Calculated properties

* Ir(111) surface with a 1/4 ML (2×2) oxygen overlayer in fcc hollow sites, Cl atom (bonded to Si) of intact adsorbed SiMe2Cl2, at a coverage of 0.98/nm²: r²SCAN+rVV10 (remark: at best metastable, as a reacted form is lower) r(Cl-Si) 2.06 Å, z − z(top heavy atom of the adsorbate-free surface) 4.5 Å
* clean CoSi2(111) surface with Si–Co–Si trilayer termination, Cl atom (bonded to Si of the surface) of reacted WCl6 (split into Cl5W (on Co and Si) and Cl (on Si)), at a coverage of 0.91/nm²: r²SCAN+rVV10 (remark: other products may be lower) interatomic distance of the Cl-Si bond (adsorbate to substrate) 2.08 Å, z − z(top heavy atom of the adsorbate-free surface) 1.9 Å
* hydroxylated (-111) surface of monoclinic HfO2 with 2.3 terminal and 2.3 bridging OH groups per nm², Cl atom (bonded to Si) of intact adsorbed SiCl2, at a coverage of 0.76/nm²: r²SCAN+rVV10 (remark: at best metastable, as a reacted form is lower) r(Cl-Si) 2.12 Å, z − z(top heavy atom of the adsorbate-free surface) 3.1 Å